According to DFT (r2SCAN), the (11-20) surface of NbTa6 (space group R-3, rhombohedral) (12.3 Å slab) has a N(E) within ~0.2 eV of E_F of 1.335 states/eV per atom.
At the DFT (r2SCAN) level, the (010) surface of Y6N5F (space group C2/m, monoclinic) (15.5 Å slab) shows a N(E) within ~0.2 eV of E_F of 0.212 states/eV per atom.